W(CO)4 on W(110) / rev-vdW-DF2 / d_min(W_ads-W_surf) 2.59 Å / shortest C-W distance (adsorbate C, surface W) 2.05 Å / shortest O-W distance (adsorbate O, surface W) 2.06 Å / longest W-C bond length in the adsorbate 2.50 Å / longest C-O bond length in the adsorbate 1.37 Å / W–O bond length in the adsorbate 2.14 Å